Computed values

Hf2Sn2SeS7 in P1 was studied in DFT (LDA) (remark: doubtful: it includes the strain energy of another functional's geometry), where its alloy formation enthalpy from the Pc parent compounds HfSnS4 and HfSnSe4 equals 8.788 meV atom⁻¹.
HfSnSe3S in P1 was studied in DFT (PBEsol), where its alloy formation enthalpy from the Pc parent compounds HfSnS4 and HfSnSe4 equals 8.895 meV atom⁻¹.